{"compound": "F-43m ZnSe host with antimony incorporated at 3.12% of the selenium lattice positions (6.9×10²⁰ cm⁻³)", "system": "ordered neutral dopants, r2SCAN lattice parameters of the pristine host, site symmetry -43m, spin-orbit coupling neglected", "method": "r²SCAN", "remark": "not checked against measurements; another form is close in energy, and other methods may prefer it; its carriers are neither clearly free nor bound; the valence band edge is ill-defined", "computed mean energy of the majority-spin Sb p level in the gap above the valence band edge [eV]": 0.10, "computed lower band edge of the majority-spin Sb p defect band within the gap, above E_V [eV]": -0.12, "computed top of the majority-spin Sb p level in the gap above the valence band edge [eV]": 0.29, "occupation of the in-gap majority-spin Sb p state [%]": 100, "Sb projection of the majority-spin Sb p-like in-gap band [%]": 33}